compound, system, functional, remark, result
CH₂CHCHC on Rh(111), -, RPBE//rev-vdW-DF2, the same calculation in rev-vdW-DF2 missed its lab check, formation energy referenced to gas-phase CH₄ and H₂ 4.74 eV
reaction Ir(EtCp)(cod)* → Ir(cyclo[C(CHCH3)CHCHCHCH])(cod)* + H* on Si-terminated IrSi(011) (axes b < a < c), "cod: 1,5-cyclooctadiene", rev-vdW-DF2, this method puts whole depositions too far uphill, ΔE_r (each adsorbed species calculated separately) -1.13 eV
[Sb(HO₂)(OH)₅]⁻ anion in water, "octahedral, singlet, ligand bound by 1 O, protonated at O; ligand, in any protonation state: peroxide", ωB97M-V/SMD//B3LYP-D4 with no outer waters, -, Sb–ligand Wiberg bond order (O donor) 0.48; Sb–OH Wiberg bond index (min) 0.55; max Wiberg BO for Sb–hydroxo bonds 0.59
amorphous InGaZnO4 of low density (4.75 g/cm³), "Ga atom (bonded to 5 O at 1.85 to 2.15 Å), defect-free, quenched sample 8", DFT (r2SCAN), such values missed their lab check; a learned potential made the glass, ⁷¹Ga quadrupole coupling constant (C_Q) -24.0 MHz; η (EFG) 0.18
one Fe atom on free-standing monolayer 1H-MoS2 with a vacancy of one Mo and all its six S neighbours, -, HSE06+rVV10 on r2SCAN+rVV10 geometries, the same calculation in r2SCAN+rVV10 missed its lab check; the empty opening is metastable, "E_b at the lowest-energy site, relative to the free atom (positive = bound) 5.26 eV; energy of the lowest-energy site referenced to the adatom on the pristine sheet -4.23 eV"
polar orthorhombic (Pca21) HfO2 with N on 3.12% of the anion sites and F on 3.12% of the anion sites, "Hf₃₂O₆₀N₂F₂ supercell, cell shape and volume relaxed to zero stress", r2SCAN+rVV10, -, V/N_cation 33.26 Å³; mean polar shift of the anions from ideal fluorite positions 0.282 angstrom
"amorphous mixed oxide of indium, gallium and zinc in the atomic proportions 3:1:2", "O atom (neighbours Zn at 2.04 Å (which has 5 O), Zn at 2.08 Å (5 O), In at 2.13 Å (4 O), In at 2.18 Å (6 O); 2.88 Å from the defect) at an O vacancy (charge +1; the missing O was bonded to 3 In; nearest metals In at 2.1 Å, In at 2.3 Å, In at 3.0 Å, Zn at 3.4 Å and Zn at 3.4 Å)", DFT (r2SCAN), a learned potential made the glass; it may ionize in a larger cell; this form is never the stable one in HSE06, l = 0 component of the spin population in the atom's PAW augmentation sphere 0.005 electrons; p contribution to the atom's net spin in its projector augmented-wave (PAW) sphere 0.040 electrons
amorphous In-Ga-Zn oxide (In:Ga:Zn = 1:3:2), "Zn atom (bonded to 4 O; 3.05 Å from the defect) at an O vacancy (charge +2; the missing O was bonded to 3 Ga; nearest metals Ga at 1.9 Å, Ga at 1.9 Å, Ga at 2.4 Å, Zn at 2.7 Å and Zn at 3.1 Å)", DFT (r2SCAN), "such values missed their lab check; a learned potential made the glass; the sign means little, as η is near 1", nuclear quadrupole coupling constant C_Q of ⁶⁷Zn -28.5 MHz; η (EFG) 0.98
"initially unpassivated silicon (111), 2×2 adatom model with rest atoms, after adsorbing 11.7 hydrogen atoms per nm²", "removal of one surface atom as SiH3(g), 1.53 nm² surface cell", RPBE//r2SCAN+rVV10, "not checked against measurements; a rebuilt layer, which a real surface needn't reach; an upper bound", "lowest-energy removal cost among the sites examined, any ligands taken off the surface 2.61 eV"
gas-phase oxidative addition Rh(MeCp) + Si2H6 → Rh(MeCp)(SiH3)2, -, ωB97M-V//ωB97X-D3(BJ), this method missed its lab check on transition metals' reaction enthalpies, H(products) − H(reactants) at 298 K -215.6 kJ/mol; reaction free energy ΔG at 100 °C and 1 bar -148.4 kJ/mol; reaction free energy ΔG at 200 °C and 1 bar -129.9 kJ/mol; reaction free energy ΔG at 300 °C and 1 bar -111.4 kJ/mol; reaction free energy ΔG at 400 °C and 1 bar -93.0 kJ/mol
Janus 2H WSSe monolayer (no substrate) with substitutional Se_S, -, r2SCAN+rVV10, not checked against measurements, formation energy of the neutral defect relative to solid Se and α-S 0.40 eV
gaseous ScOBr⁻, "doublet, anion of: bromooxoscandium", ωB97X-D3(BJ), -, zero-point energy correction 0.083 eV